First-principles data

compound  symmetry  method  result  measured
orthorhombic NdNiSi2  Cmcm, no. 63  r2SCAN  elastic tensor component C11 190 GPa; elastic tensor component C12 88.4 GPa; elastic tensor component C13 66.1 GPa; elastic tensor component C22 201 GPa; elastic tensor component C23 91.9 GPa; elastic tensor component C33 224 GPa  -
tetragonal CaCuTeF  P4/nmm, no. 129  r2SCAN  elastic tensor component C11 122 GPa; elastic tensor component C12 29.3 GPa; elastic tensor component C13 46.9 GPa; elastic tensor component C33 82.3 GPa; elastic tensor component C44 6.4 GPa; elastic tensor component C66 17.5 GPa  -
Sr2Pd3CuSb4  P-4m2  r2SCAN  colour parameter L* 68; colour parameter a* 18; CIELAB yellow-blue coordinate b* 11; chroma C* 21  -
monoclinic Nb2SiTe4  P2_1/c, no. 14  r2SCAN+rVV10  hole effective mass along the b axis 0.56 m_0; hole effective mass at 14° from the a axis 1.1 m_0; mh* (14° from c*) 1.5 m_0  -
monoclinic Rb2VSe2S  C2/m, no. 12  r2SCAN+rVV10  hole effective mass along the b axis 1.6 m_0; hole effective mass at 2° from the c axis 27 m_0  -
orthorhombic dicalcium ferrite  Pbam, no. 55  r2SCAN+U  elastic tensor component C11 182 GPa; elastic tensor component C12 93.9 GPa; elastic tensor component C13 118 GPa; elastic tensor component C22 137 GPa; elastic tensor component C23 138 GPa; elastic tensor component C33 201 GPa  -
triclinic C15H13N3O5  P-1, no. 2  r2SCAN+rVV10  E_f -0.19 eV per atom  -
monoclinic BaAgRu2O8  C2/m, no. 12  r2SCAN  Ag 4d contribution to N(EF) in states per eV per Ag atom 0.50; Ba 5d contribution to N(EF) in states per eV per Ba atom 0.071; Ru 4d contribution to N(EF) in states per eV per Ru atom 0.87; O 2p contribution to N(EF) in states per eV per O atom 0.36  -
hexagonal scandium monoxide  P6_3/mmc, no. 194  r2SCAN  real relative permittivity (n² − k²) at 633 nm 3.1; imaginary part of the dielectric function at 633 nm 5.5  -
triclinic C16H16N2O3  P-1, no. 2  r2SCAN + spin-orbit coupling  Eg (r2SCAN+SOC) 2.69 eV  -
orthorhombic iodic acid  P2_12_12_1, no. 19  r2SCAN+rVV10  average Bader charge of H 0.65 e; average Bader charge of I 2.75 e; average Bader charge of O -1.13 e  -
monoclinic Co3PdSe8  C2/m, no. 12  r2SCAN+rVV10  reflectivity at 450 nm 53 %; reflectivity at 550 nm 51 %; reflectivity at 633 nm 51 %; reflectivity at 650 nm 52 %  -
orthorhombic ErReB4  Pbam, no. 55  r2SCAN  volume-specific absorption cross-section σ_abs/V of a small sphere in H₂O (400–700 nm) 12 μm²/μm³; volume-specific absorption cross-section σ_abs/V of a small sphere in H₂O (700–1350 nm) 5.0 μm²/μm³  -
hexagonal La3CuGeSe7  P6_3, no. 173  HSE06  theoretical bandgap 2.15 eV  band gap = 2.0 eV (hexagonal, approximate value)
monoclinic K2Cr2PuS6  C2/m, no. 12  r2SCAN  hole effective density of states (Nv) at room temperature 2.8e+20 per cm³; valence-band separation Ev1 − Ev2 within the VBM spin channel 0.14 eV; ΔE to VB top of opposite spin 0.67 eV  -
rhombohedral Y3S2  R-3m, no. 166  HSE06  theoretical bandgap 0.00 eV  -